DFT-HSE06 predicts that the (001) surface of Tl2HgBr4 in C2/m (14.8 Å film) has a mean nearest-neighbor separation of 2.848 Å, a distance between the top and bottom atomic planes of the slab of 12.21 Å and a minimum distance between any two atoms of 2.484 Å.
GW (G0W0 from r2SCAN) gives monoclinic Nb₂O₅ in No. 12 (remark: doubtful: a label or description may not fit the structure that was computed) a theoretical max. energy gap near E_F of 4.353 eV and a theoretical gap between the highest occupied and lowest unoccupied levels of 4.353 eV. Experiment gives Nb2O5 (U3O8 type) a band gap of 3.3 eV.
r2SCAN+D3(BJ)-ATM+SOC gives SrMg2SnSi in I4mm an atomic volume of 25 Å3/atom.
DFT-HSE06 gives a neutral Si vacancy (next to 4 Hf, 1 Si and 4 Ta) in Hf2Ta3Si4 in P21/c (36-atom cell, from the pure elements) (remark: doubtful: it includes the strain energy of another functional's geometry) a formation enthalpy of 2.6 eV.
DFT-r2SCAN predicts that a neutral N vacancy (next to 2 V and 4 W) in VW3N4 in Pmm2 (32-atom cell, from the pure elements) has a formation enthalpy of 1.0 eV.
PET-MAD-S 1.6 (machine-learned potential) predicts that Ga substituting for Al (site 6 of 6) in PtNiCu2Al6 in P3m1 (1 in 24) has a substitution energy E_sub of 0.3 eV.
r2SCAN+D3(BJ) gives the neutral zinc vacancy (4-fold site) in tetragonal Al₄InZn₃Sr₂ in No. 115 (30-atom cell) a N(E) within ~0.4 eV of E_F of 0.324 states/eV per atom.
WC predicts that Ag3Cu in P4/nmm has a N(E) within ~0.4 eV of E_F of 0.284 states/eV per atom.
r2SCAN+rVV10+SOC predicts that a (1 1 0) slab of cubic GaAu₂Zr in No. 225 (11.6 Å film) (remark: doubtful: it includes the strain energy of another functional's geometry) has a γ_surf of 1.4 J m⁻².
DFT-r2SCAN predicts that oxygen replacing fluorine (site 2 of 3) in monoclinic CrCaF₅ in No. 15 (1 in 20) has a total magnetization of the cell of 11 Bohr magnetons and a maximum spin magnetic moment on a single atom of 2.520 Bohr magnetons.
SOGGA predicts that a neutral Ru-on-Ni antisite in RuPt2NiAl4 in I4/mmm (32-atom cell, from the pure elements) (remark: doubtful: it includes the strain energy of another functional's geometry) has a formation enthalpy of -0.5 eV.
DFT-r2SCAN gives a (1 0 0) slab of tetragonal ZnHgMg₂Se₄ in No. 121 (8.9 Å film) an EA of 4.5 eV.
DFT-PBEsol predicts that a (1 0 0) slab of tetragonal ordered Mg₀.₂Cd₀.₈O in No. 82 (15.7 Å film) has a mean nearest-neighbor separation of 2.060 Å, a distance between the top and bottom atomic planes of the slab of 14.68 Å and a minimum distance between any two atoms of 1.939 Å.
DFT-HSE06 gives gallium replacing aluminum in perovskite AlTi₃C (1 in 8) a substitution energy E_sub of -0.2 eV.
r2SCAN+D3(BJ) gives the (100) surface of InGa2P3 in C2/m (11.9 Å film) (remark: doubtful: it includes the strain energy of another functional's geometry) a γ_surf of 1.0 J m⁻².
DFT-r2SCAN predicts that a neutral Zn vacancy (site 2 of 3) in Zn6S2Se3Te in P-4m2 (24-atom cell, from the pure elements) (remark: doubtful: the cell, or its vacuum, may be too small for this result) has a formation enthalpy of 2.4 eV.
DFT-PBEsol predicts that monoclinic Ga₂ZnSr₂ in No. 12 has an atomic volume of 25 Å3/atom.
r2SCAN+SOC gives trigonal In₃Pd₄Mg₂ in No. 164 a N(E) within ~0.2 eV of E_F of 0.359 states/eV per atom.
DFT-r2SCAN predicts that a (1 0 0) slab of orthorhombic Ni₃B in No. 63 (5.4 Å film) has a work function φ of 4.9 eV.
DFT-r2SCAN predicts that tantalum replacing hafnium in tetragonal HfBaN₂ in No. 129 (1 in 8) (remark: doubtful) has a total magnetization of the cell of 0.407 Bohr magnetons and a maximum spin magnetic moment on a single atom of 0.051 Bohr magnetons.
DFT (LDA) gives hydrogen replacing oxygen (site 3 of 3) in beta-SeO₂ (1 in 16) a total magnetization of the cell of 0.999 Bohr magnetons and a maximum spin magnetic moment on a single atom of 0.229 Bohr magnetons.
r2SCAN+rVV10 gives the neutral lead vacancy in monoclinic HgPbBaO₂Br₂ in No. 8 (28-atom cell, from the pure elements) a formation enthalpy of 5.3 eV.
r2SCAN+rVV10 predicts that ZrSnS3Se in Pm has a lattice parameter along the a axis of 6.011 Å, a unit-cell parameter b of 3.691 Å, a c of 6.467 Å, a ρ of 4.458 g/cm^3, a mean nearest-neighbor separation of 2.566 Å and an average distance between Sn and its 6 nearest neighbours of 2.606 Å.
DFT-PBEsol gives sulfur replacing oxygen (site 1 of 14) in triclinic La₂Si₂O₇ in No. 1 (1 in 28) (remark: doubtful: the cell isn't fully relaxed) a substitution energy E_sub of 3.4 eV.